Calculated properties

rhombohedral Mn3FeSi4 (R3), +2% uniaxial strain along [0001]
functional: SCAN
magnetic moment: 0.9 μB/atom

Bi2CoNiO6 (C2/c)
functional: PBE+U
volume: 12 Å³/atom

Y2GaAlN4 (Imma), Imma order with 46% unlike pairs
functional: DFT (LDA)
volume: 11 Å³/atom

MoS3, isolated sheet, +0.5% biaxial strain in its plane
functional: DFT-HSE06
electron affinity: 5.6 eV

cubic Sr2HfSnO6 (Fm-3m)
functional: PET-OMat-S (machine-learned potential)
volume: 14 Å³/atom

rhombohedral MgPbSSe (R3m), -2.4% biaxial strain in the (11-20) plane, other dimensions held
functional: DFT-PBE
remark: without LO-TO splitting
highest zone-center phonon: 243 cm-1

Hf4S6TeSe (Pm)
functional: PBE+D3(BJ)
density: 6.548 g/cm³
mean distance to the nearest neighbour: 2.571 Å
lattice constant a: 6.329 Å
lattice constant b: 3.651 Å
lattice constant c: 12.22 Å
β of the conventional cell: 91.44 °

YTe (Fm-3m), on the lattice of LaTe
functional: LAK
remark: without LO-TO splitting
highest zone-center phonon: 97 cm-1

Hf6C5 (C2/m), +0.8% biaxial strain in the (001) plane
functional: PET-MAD-S 1.6 (machine-learned potential)
energy relative to the unstrained cell: 2.200 meV/atom
mean in-plane stress, positive in tension: 3.177 GPa

SiO2 (Cmcm), +1% biaxial strain in the (100) plane, other dimensions held
functional: DFT-r2SCAN
electron effective mass: 0.62 m_e
expt.: SiO2 (amorphous): electron mass = 0.5 m_e (film, tunnelling effective mass, thermally grown thin oxide, Fowler-Nordheim tunnelling)

hexagonal ZrIr3B2 (P6/mmm)
functional: DFT-PBE
formation energy: -0.6 eV/atom

monoclinic Ta2NbVO10 (Pm), +3% uniaxial strain along [100]
functional: DFT-PBE
energy relative to the unstrained cell: 5.372 meV/atom
uniaxial stress, positive in tension: 3.946 GPa